DFT results

When the coincidence interface of tetragonal MoSi2(110) with Ti-terminated TiN(111) (matched at 4:9 surface cells, rotated by 0.1°, TiN strained by 0.9% and 0.6%) is calculated with r2SCAN (remark: not checked against measurements; an idealized interface), the work of cleavage in MoSi2, interfacial layer retained at the interface is 3.93 J/m^2.